First-principles data

zinc-blende AlP (space group F-43m), +2.25% shear strain between [110] and [001]
functional: DFT-LDA
lowest q = 0 optical phonon frequency ν_opt (minus sign if imaginary): 437.6 cm^-1

AlBN2 (space group #38), under 0.5 GPa pressure
functional: rVV10
effective mass of electrons: 0.45 m_0

Ga2TeSe (space group R3m), -1.5% biaxial strain in the (0001) plane
functional: PBE+D3(BJ)
lowest q = 0 optical phonon frequency ν_opt (minus sign if imaginary): 49.28 cm^-1

LaInSc2O6 (space group #146), at the lattice parameters of LaYSc2O6
functional: RPBE
calculated bandgap energy: 2.85 eV